First-principles data

Formula & Space group & Case & Functional & Result \\
\hline
Ge4SiC3 & P3m1 & - & PBE & DOS within ~0.2 eV of E$_{F}$ 0.172 states/eV per atom \\
trigonal ScAl$_{2}$N$_{3}$ (scandium aluminum nitride) & P-3m1 & (0001)-oriented surface, 12.7 Å slab & PBE & surface energy 0.7 J/m² \\